First-principles data

compound; symmetry; case; theory; remark; result; measured
molybdenum trifluoride (MoF3); R-3c; (01-12)-oriented surface; r²SCAN+rVV10; -; surface energy γ 1.06 J/m^2; -
Ti3NiN; Cmcm; -; DFT (r2SCAN); -; "calculated density 5.67 g/cc; energy relative to the most stable decomposition products 4 meV per atom; cohesive energy per atom 5.76 eV atom⁻¹; D(E_F) 0.57 per eV per atom"; -
alpha-BaCu2S2; -; -; r²SCAN+rVV10; -; net magnetization 0.00 μ_B/atom; -
Cu3Mn(IO3)6; P-1; -; DFT (r2SCAN); the magnetic order is undecided; "maximum local magnetic moment 4.08 μ_B; saturation magnetization 0.11 T; magnitude of the spin polarisation of the Fermi-level density of states 100 %; min(E_non-FM) − E_FM -7 meV per magnetic atom"; -
orthorhombic lanthanum yttrium oxide; -; -; an optimally tuned hybrid with spin-orbit coupling; -; calculated E_g 7.01 eV; -
Sr3WO6; R-3; (11-20) surface; band alignment (HSE06, as a correction to r²SCAN+rVV10); "from the mean of two faces 0.7 eV apart; about 0.3 eV less on a face of like energy"; "HSE06 min(CBO, VBO) vs. CdTe -0.24 eV; E_v(CdTe) − E_v (HSE06, lowest-energy facet) -0.24 eV"; -
ZnPt3O6; Cmmm; neutral V_O; DFT (r2SCAN); -; change in net magnetic moment per vacancy 0.00 μ_B; -
TaW; Fd-3m; -; BEEF-vdW; -; calculated E_g 0.00 eV; -
Zn2TeS; I-42d; elements: metals; r²SCAN+rVV10; -; energy cost of the most favourable interchange of two atoms of different species 5.19 eV; -
Sr2Pt10H; Cmm2; -; DFT (r2SCAN); -; net magnetization 0.00 μ_B/atom; -
Ni5B2; C2/c; B_i; DFT (r2SCAN); -; "B binding energy (one added atom) -0.13 eV; volume occupied by a single inserted B atom 6.4 Å³; B-induced change in net cell magnetic moment (one atom added) 0.00 μ_B"; -
SrCa2O3; P-3m1; Mg_i; a hydrogen-like model (on r²SCAN's band mass); a hydrogen-like estimate; "donor transition level below the conduction band minimum 0.03 eV; distance of the deepest charge transition level from the closer band edge 0.13 eV"; -
Cs2NaTbCl6; Fm-3m; -; r²SCAN+rVV10; -; bulk modulus K 25 GPa; -
SrRhSb; P2_1/c; -; r²SCAN+rVV10; -; "calculated density 6.75 g/cc; energy relative to the most stable decomposition products 4 meV per atom; cohesive energy per atom 4.38 eV atom⁻¹; D(E_F) 0.25 per eV per atom"; -
Sr3Nb2O8; R-3m; -; DFT (r2SCAN); -; "calculated density 4.70 g/cc; energy relative to the most stable decomposition products 62 meV per atom; cohesive energy per atom 6.29 eV atom⁻¹"; -
Ni3Se8; R-3; -; r²SCAN+rVV10; -; bulk modulus K 67 GPa; -
CsLaCdSe3; Cmcm; -; r²SCAN+rVV10; -; calculated E_g 2.57 eV; -
ScZr2N3; Immm; -; RPBE; -; E_ads(H) from RPBE 0.002 eV; -
iron disilicide (FeSi2); Cmce; -; r²SCAN+rVV10; -; "shear modulus 149 GPa; elastic modulus 358 GPa"; Young's modulus = 205 GPa
Ac5SiSe4; I4/m; -; r²SCAN+rVV10; -; "shear modulus 34 GPa; elastic modulus 87 GPa"; -
cristobalite-like germanium diselenide; I-42d; -; hybrid DFT (HSE06); -; calculated E_g 2.39 eV; GeSe2 (amorphous): optical gap = 2.25 eV
PbMg7Ge8O24; R3; NSP calculation; r²SCAN+U; -; ΔE_f -2.28 eV atom⁻¹; -
Ba4Cu; P-3m1; -; vdW-DF3-opt2; -; ΔE_f -0.03 eV atom⁻¹; -
Mn6Si2B; P-62m; -; DFT (r2SCAN); -; ΔE_f -0.30 eV atom⁻¹; -
Sc5TiN6; C2/m; interstitial Be; DFT (r2SCAN); -; "Be binding energy (one added atom) -3.21 eV; volume occupied by a single inserted Be atom 8.1 Å³; Be-induced change in net cell magnetic moment (one atom added) 0.00 μ_B"; -
Cu2ZnGeSe2S2; Pmn2_1; -; DFT (r2SCAN); -; ΔE_f -0.50 eV atom⁻¹; -
La2Rh3Sn5; Ibam; -; r²SCAN+rVV10; -; ΔE_f -0.82 eV atom⁻¹; -
TaNb5C4; C2/m; -; DFT (r2SCAN); -; "elongation of the equilibrium morphology 1.03; flatness of the equilibrium crystal shape 1.025; relative area of the most exposed facet family in the Wulff construction 49 %; ⟨γ⟩_Wulff 2.31 J/m^2; formation energy of a 5 nm nanoparticle -0.351 eV atom⁻¹; ECS sphericity 0.86"; -
Hf3Si (100) surface; P4_2/n; -; r²SCAN+rVV10; -; electron work function 3.72 eV; -
RbLi2PSe4; I-42m; -; r²SCAN+rVV10; -; "calculated density 3.64 g/cc; energy relative to the most stable decomposition products 4 meV per atom; cohesive energy per atom 3.26 eV atom⁻¹"; -
Zr7Co3 (0001) surface; P6_3mc; NSP calculation; DFT (r2SCAN); -; surface energy γ 1.88 J/m^2; -
Au4SnP10; R3m; -; DFT (r2SCAN); -; net magnetization 0.00 μ_B/atom; -